Calculations on the reaction Al-O + H2 → Al-H + H-O of one molecule with one Al-O bond in non-crystalline LaAlO3 (at one 1.78 Å bond picked for a low transition state, with the attacked Al bonded to 4 O, and the leaving O to 3 Al and 1 La at angles of 91°, 92° and 175° to the bond) with transition-state theory on r2SCAN+rVV10 (remark: not checked against measurements; a learned potential made the glass; may be several orders of magnitude too high; the search is unsure in glasses with a metal; the attacked bond doesn't fully break; no tunnelling or back reaction) yield a log10 of the rate constant in s⁻¹ (once the molecule is beside the bond, 25 °C) of -3.1 and a log10 of the rate per bond in s⁻¹ (in equilibrium with the gas at 1 bar, 25 °C) of -9.3.
Calculations on a C atom (bonded to O and 2 C, and to N of the surface) of intact adsorbed hexafluoroacetylacetone (enol) on pristine GaN(10-10) (coverage 1.01 per nm²) with r2SCAN on r2SCAN+rVV10 geometries (remark: at best metastable, as a reacted form is lower) yield a Bader charge of C (ground state) of 0.98 e, a Bader charge of C (with the core hole, counting its charge) of -0.09 e and an adsorbate's gain of Bader electrons with the core hole (which overstates the charge transfer) of 0.63.
Calculations on W at the Σ13 (431) symmetric tilt grain boundary about [-111] in fcc Cu (substituting for Cu 3.1 Å from the boundary plane, one solute atom per 0.98 nm²) with r2SCAN (remark: this method missed its lab check) yield a segregation energy from a substitutional site in bulk Cu (negative if bound) of -0.27 eV.
Calculations on interstitial O near the interface of amorphous HfO2 on amorphous In2O3 (1.4 Å into the amorphous In2O3 from interface 1, bonded to 2 In + 1 O at charge +2, bonded to 4 In at charge -2) with HSE06 (remark: one site in one model; its depth differs with its charge) yield a net spin moment (charge state +1) of 1 μB, a length of the O atom's shortest bond, to O (charge state +1) of 1.302 Å, an intrinsic atomic orbital (IAO) charge of the O atom (charge state +1) of -0.14 e and a largest Hirshfeld spin of one atom, on O (charge state +1) of 0.49 μB.
Calculations on Ba-doped antipolar orthorhombic Pbca Hf0.5Zr0.5O2 with 3.12% Ba on the cation sites and 1.56% charge-compensating O vacancies on the O sites (clamped to the polar phase's (001) plane at -1% biaxial strain, in its own lowest orientation, one quasi-random Zr16Hf15BaO63 cell) with r2SCAN+rVV10 yield a volume per cation site of 33.36 Å³ and a mean in-plane stress (positive if tensile) of -3.0 GPa.
With HSE06, we obtain for O-vacancy defect near the interface between HfO2 and GaAs(110) (2.0 Å into the amorphous HfO2 from interface 1, the upper (110) face of GaAs against HfO2, at a site bonded to 3 Hf) (remark: one site in one model; shallow levels aren't counted; a lower structure may be missing) a stable charge with the Fermi level at the VBM of GaAs of 2 e and a stable charge with the Fermi level at the CBM of GaAs of -2 e.
With r2SCAN+rVV10, we obtain for the band of the rock of CH3 bonded to N (mixed with the antisymmetric N-C stretch of CH3 bonded to N; the 3rd highest in wavenumber of 3 such; one mode per cell) at the reacting site after the step Zn-O-H* + Hf(NMe2)4 → Zn-O-Hf(NMe2)3* + HNMe2 (earlier: ZnMe2 binds at O-H and loses Me as CH4, then H2O replaces the grafted group's Me with OH, releasing CH4) on α-cristobalite SiO2(101) with 4.9 single silanols per nm² (1.6 nm² cell) (remark: such values missed their lab check in r2SCAN+rVV10; the product may have lower forms) a harmonic wavenumber of 1064 cm-1 and a harmonic wavenumber with D in place of H of 828 cm-1.
Calculations on Al(CH3CH(CH2)CH3)2(CH3) adsorbed on Al-terminated D023-ZrAl3(110) with optB88-vdW//rev-vdW-DF2 (remark: the same calculation in rev-vdW-DF2 missed its lab check on binding energies; some starts fell apart, so it may be short-lived) yield a harmonic free energy of adsorption at 10 Pa (200 °C) of 0.10 eV, a harmonic free energy of adsorption at 10 Pa (300 °C) of 0.42 eV and a harmonic free energy of adsorption at 10 Pa (400 °C) of 0.73 eV.